Computed values

| Formula | Space group | Case | Functional | Remark | Average vF [10⁵ m/s] |
|---|---|---|---|---|---|
| trigonal MoN2Ti | No. 164 | with the lattice vectors of ZrMoN2 | RPBE | - | 3.138 |
| HfN | P63/mmc | - | SCAN | doubtful | 5.191 |